* amorphous HfO2 with 6.7 OH per nm², surface Hf atom (bonded to 6 O and H; 3.0 Å below the adsorbate-free surface's top heavy atom) beside intact adsorbed SiH3Cl, coverage 0.84 per nm²: r²SCAN+rVV10 (remark: one small patch, and a learned potential made the glass; at best metastable, as a reacted form is lower) smallest bonded Hf–O distance 1.99 Å, distance from Hf to its farthest bonded O neighbor 2.46 Å, d_Hf-H 2.14 Å